| Compound | Symmetry | Case | Method | Remark | Result | experimental value |
|---|---|---|---|---|---|---|
| PSnF7 | P-1 | - | B3LYP | - | calculated band gap E_g 6.72 eV | - |
| Ru5Pt2Si2Ge2 | P3m1 | at 10 GPa | r²SCAN | - | volume per atom 14.2 Å³/atom | - |
| InYSe2 | Cccm | - | GGA-PBEsol | - | volume per atom 24.3 Å³/atom | - |
| NiPtOCl2 | C2/c | - | TM | - | calculated lowest direct band-gap energy E_dir 0.614 eV | - |
| Ge6PbSe8 | R-3 | - | r2SCAN+rVV10 | - | formation energy from the elements -0.16 eV atom⁻¹ | - |
| WTiPt2 | Cmmm | - | r²SCAN | - | volume per atom 15.2 Å³/atom | - |
| Zr6NiSe2 | P-62m | - | SevenNet-l3i5 (machine-learned potential) | - | G_VRH 39.57 GPa; Hill-averaged Young's modulus 104.7 GPa; elastic tensor component C11 162.8 GPa; elastic tensor component C12 90.79 GPa; elastic tensor component C13 72.94 GPa; elastic tensor component C33 111.6 GPa | - |
| Sc3InAlN5 | R3m | - | PET-MAD-S 1.6 (machine-learned potential) | - | formation energy from the elements -1.56 eV atom⁻¹ | - |
| Y3Rh2NiIn3 | P-62m | - | r²SCAN | - | calculated density 7.822 g/cc; average nearest-neighbor distance 2.810 Å; unit cell dimension a 7.493 Å; c lattice constant 3.823 Å; average of the 6 shortest interatomic distances from the Ni site 2.664 Å | - |
| Ba5Ga5Cd | P-6m2 | - | PET-OMAD-S (machine-learned potential) | without LO-TO splitting | highest phonon wavenumber at q = 0 (without LO–TO splitting) 185 cm^-1 | - |
| MnFe2Pt2Pd5 | P4mm | (001)-plane biaxial strain: -0.8% | SevenNet-0 (machine-learned potential) | - | volume per atom 14.0 Å³/atom | - |
| UCoGe | P63/mmc | - | GGA-PBEsol | - | total magnetic moment per atom 0.53 μ_B/atom | UCoGe (Pnma): saturation moment per atom = 0.013 μB (magnetic measurement) |